Calculated properties

[GGA-PBEsol] Na2MgIBr3 (Immm), 1.5 GPa: median of the optical transition energies = 7.579 eV
[r²SCAN] K5H4Cl (R-3m): median of the optical transition energies = 8.122 eV
[revTPSS] AgInS2O8 (C2/m): median of the optical transition energies = 10.86 eV
[r²SCAN] CsCuC2 (P4/mmm), on the lattice of RbCuC2: median of the optical transition energies = 4.629 eV
[SCAN+rVV10] Sn3PbO8 (Pm), under biaxial strain of +1% in the (001) plane: median of the optical transition energies = 7.330 eV
[BEEF-vdW] LuSeH (P-6m2): median of the optical transition energies = 5.160 eV
[N12] NaHSe (P4mm): median of the optical transition energies = 6.503 eV
[TASK] WO3 (P6322), on the lattice of TeO3: median of the optical transition energies = 5.210 eV
[GGA-PBEsol] ordered RbNaCuSb0.5P0.5 (Pm): median of the optical transition energies = 2.971 eV
[GGA-PBEsol] Cs5AuO2Te (P4/mmm), uniaxial strain ε = +0.75% along [001]: median of the optical transition energies = 5.429 eV, strain energy per atom = 0.218 meV per atom, uniaxial stress (tension positive) = 0.274 GPa
[r²SCAN] MgCdAgInS4 (Cm), [001], [010] shear strain component = +5.4%: median of the optical transition energies = 6.107 eV, strain energy per atom = 3.571 meV per atom, stress in shear = 0.874 GPa
[r²SCAN] PbGe2SSe2 (Imm2): median of the optical transition energies = 2.826 eV
[TASK] pyrochlore Bi2Sn2O7 (Fd-3m), +2% uniaxial strain along [110]: median of the optical transition energies = 7.524 eV
[HLE17] Sn3HfS3Se5 (P3m1), (0001)-plane biaxial strain: +2%, cell clamped out of plane: median of the optical transition energies = 4.523 eV
[HSE] HfSi3C4 (P-43m), Imm2-ordered, unlike-pair fraction 50%: median of the optical transition energies = 6.764 eV, energy difference ΔE with respect to the Amm2 ordered configuration = -0.934 meV per atom
[optB88-vdW] BaZn2As2 (P-3m1): median of the optical transition energies = 2.759 eV
[HSE06+BSE] K6OSe2 (P-3m1), +3% shear strain between [1-100] and [0001]: median of the optical transition energies = 4.992 eV
[r²SCAN] ordered In0.75Ga0.25P0.75As0.25 (Cm), constrained to the In3GaP3Sb lattice: median of the optical transition energies = 3.915 eV
[r2SCAN+D3(BJ)] Mg3Al2P4 (C2/c): median of the optical transition energies = 4.930 eV
[r²SCAN] HfSiC2 (R3m): median of the optical transition energies = 4.922 eV
[MN15-L] 2H-CuAlO2 (P63/mmc): median of the optical transition energies = 4.704 eV
[r²SCAN] ZnO2 (Pa-3), +3% uniaxial strain along [110]: median of the optical transition energies = 9.950 eV, strain energy per atom = 4.702 meV per atom, uniaxial stress (tension positive) = 5.209 GPa
[r²SCAN] Pd3ZnO6 (Cmmm), uniaxial strain ε = -1.5% along [010]: median of the optical transition energies = 2.708 eV, strain energy per atom = 2.117 meV per atom, uniaxial stress (tension positive) = -3.892 GPa
[r²SCAN] CdB2O4 (Cccm): median of the optical transition energies = 12.90 eV
[r²SCAN] cubic KCdF3: median of the optical transition energies = 14.20 eV
[GGA-PBEsol] Ga2Al2NAs3 (P-4m2), under biaxial strain of +2.25% in the (001) plane: median of the optical transition energies = 4.059 eV, strain energy per atom = 7.514 meV per atom, mean in-plane stress (negative in compression) = 2.699 GPa
[GGA-PBEsol] MgBeZn2S4 (I-42m): median of the optical transition energies = 6.442 eV
[r²SCAN] HgTe (P3221), -3.6% uniaxial strain along [0001], other dimensions held: median of the optical transition energies = 2.869 eV, strain energy per atom = 5.327 meV per atom, uniaxial stress (tension positive) = -1.493 GPa
[r2SCAN+D3(BJ)] TlGaCl6 (C2): median of the optical transition energies = 8.471 eV
[GGA-PBEsol] In2PbZrO6 (R3), constrained to the Sc2PbZrO6 lattice: median of the optical transition energies = 6.592 eV
[GGA-PBEsol] ordered Hf0.25Zr0.75O2 (I-42m), under biaxial strain of -0.75% in the (100) plane: median of the optical transition energies = 8.250 eV, strain energy per atom = 1.915 meV per atom, mean in-plane stress (negative in compression) = -3.342 GPa
[rev-vdW-DF2] 4H-SnS2: median of the optical transition energies = 4.830 eV